DFT results

When the band of the bend of OH bonded to two Hf (the 4th highest in wavenumber of 4 such; one mode per cell) at the reacting site after the step O-H* + RuCp2 → O-Ru(C5H5)* + CpH on hydroxylated m-HfO₂(-111) surface (OH coverage: 2.3 nm⁻² terminal, 2.3 nm⁻² bridging) (cell area 1.3 nm²) is calculated with r2SCAN+rVV10 (remark: not checked against measurements; the product may have lower forms), the infrared band strength per cell for out-of-plane polarisation is 39 km/mol.
We ran PBEsol on the band of the antisymmetric Hf-N stretch of N bonded to two C and Hf (mixed with the rock of CH3 bonded to N; one mode per cell) at the reacting site after the step N-H* + Hf(NMe2)4 → N-Hf(NMe2)3* + HNMe2 on β-Si₃N₄(10-10) surface terminated with 4.5 NH₂ and 4.5 NH per nm² (cell area 1.3 nm²) (remark: not checked against measurements; the product may have lower forms; less sure, as it couples to atoms that were held) and found that its infrared band strength per cell for out-of-plane polarisation is 0.6 km/mol.
We ran PBEsol on the band of the rock of CH3 bonded to Al (mixed with the motion of the slab's own bonds; antisymmetric Al-O stretch of O bonded to two Al and C; the lower in wavenumber of 2 such; 6 modes per cell) at the reacting site after the step O-SiMe3* + [AlMe2(OiPr)]2 → O-Al2Me3(OiPr)2* + SiMe4 (earlier: SiMe3(NMe2) binds at O-H and loses NMe2 as HNMe2) on hydroxylated (101) face of α-cristobalite SiO₂ with 4.9 OH nm⁻² present as single silanols (cell area 1.6 nm²) (remark: not checked against measurements; the product may have lower forms; less sure, as it couples to atoms that were held; rough, from few k-points) and found that its IR intensity per cell summed over both in-plane directions is 400 km/mol.
We ran PBEsol on the band of the symmetric Zn-O stretch of O bonded to Al and two Zn (one mode per cell) at the reacting site after the step AlMe2* → AlMe* + Me* (earlier: AlMe3 monomer dissociates at its bond to Me) on uncovered amorphous InGaZnO₄ (cell area 1.2 nm²) (remark: not checked against measurements; one small patch, and a learned potential made the glass; the product may have lower forms; less sure, as it couples to atoms that were held) and found that its infrared band strength per cell for out-of-plane polarisation is 4.9 km/mol.
When the band of the antisymmetric N-C stretch of CH3 bonded to N (mixed with the rock of CH3 bonded to N; the higher in wavenumber of 2 such; 4 modes per cell) at the reacting site after the step Hf(NMe2)4 → Hf(NMe2)3* + NMe2* on bare buckled-dimer Ge(100)-p(2×2) surface (cell area 1.3 nm²) is calculated with PBEsol (remark: not checked against measurements; another conformer than in r2SCAN+rVV10; the product may have lower forms; rough, from few k-points), the IR intensity per cell summed over both in-plane directions is 410 km/mol.
When the band of the antisymmetric C-H stretch of CH3 bonded to Si (6 modes per cell) at the reacting site after the step Si-H* + SiMe3(NMe2) → Si-SiMe3* + HNMe2 on Si(110), with one H on each top Si atom (1.3 nm² cell) is calculated with PBEsol (remark: not checked against measurements; the product may have lower forms), the infrared band strength per cell for out-of-plane polarisation is 7.7 km/mol.
When the band of the symmetric Mo-Si stretch of SiH bonded to three Mo (one mode per cell) at the reacting site before the step Cl* + SiH3* → SiH3Cl (earlier: SiH3Cl dissociates at its bond to Cl) on pristine Mo(110) slab (cell area 1.1 nm²) is calculated with r2SCAN+rVV10 (remark: not checked against measurements), the infrared band strength per cell for out-of-plane polarisation is 1.9 km/mol.
When the band of the symmetric Mo-O stretch of O bonded to Mo and Ru (one mode per cell) at the reacting site before the step MoO2Cl* → MoO2* + Cl* (earlier: MoO2Cl2 dissociates at its bond to Cl) on pristine Ru(0001) slab (cell area 1.0 nm²) is calculated with PBEsol (remark: not checked against measurements), the infrared band strength per cell for out-of-plane polarisation is 0.8 km/mol.
When the band of the C-H stretch of CH2 bonded to C and two Rh (the lower in wavenumber of 2 such; one mode per cell) at the reacting site before the step Et* + H* → C2H6 (earlier: C2H6 dissociates at a bond to H) on bare Rh(111) (1.0 nm² cell) is calculated with r2SCAN+rVV10 (remark: not checked against measurements), the infrared band strength per cell for out-of-plane polarisation is 6.3 km/mol.
We ran rev-vdW-DF2 on the band of the Hf-O stretch of O bonded to Ga and Hf (mixed with the Ga-O stretch of O bonded to Ga and Hf; one mode per cell) at the reacting site after the step HfCl4 → HfCl3* + Cl* on clean (010) surface of the β polymorph of Ga₂O₃ (cell area 1.4 nm²) (remark: not checked against measurements; other bonds also changed, which the equation doesn't show; the product may have lower forms) and found that its infrared band strength per cell for out-of-plane polarisation is 70 km/mol.
When the band of the bend of OH bonded to Hf and two La (the 2nd highest in wavenumber of 4 such; one mode per cell) at the reacting site after the step O-HfCl3* + H2O → O-HfCl2(OH)* + HCl (earlier: HfCl4 binds at O-H and loses Cl as HCl) on La₂O₃(0001) (hexagonal, hydroxylated, 10.0 OH/nm²) (cell area 1.2 nm²) is calculated with rev-vdW-DF2 (remark: not checked against measurements; one of several forms of this termination; the product may have lower forms), the infrared band strength per cell for out-of-plane polarisation is 0.6 km/mol.
When the band of the bend of OH bonded to Al (mixed with the torsion of OH2 bonded to Al; Al-O stretch of OH bonded to Al; the lower in wavenumber of 2 such; 5 modes per cell) on AlN(0001) with H₂O on one quarter of the topmost Al atoms and OH on all the others (cell area 1.0 nm²) is calculated with rev-vdW-DF2 (remark: not checked against measurements; the slab has an unscreened polarization field), the infrared band strength per cell for out-of-plane polarisation is 240 km/mol.